Simulation summary

At the HISS + one-dimensional multiphonon theory with HSE06 coupling level, the (B_Si + Mg_Si) complex in 4H-silicon carbide (on the quasi-cubic site of Si and the quasi-cubic site of Si, net spin 1 μB at charge -2 and 0 μB at charge -3, in a metastable form at charge -3) (remark: the pair isn't bound at some charges; such values missed their lab check badly, and real capture can be far faster) shows a direct MPE electron capture cross section at 300 K (initial charge -2) of 5.2e-21 cm².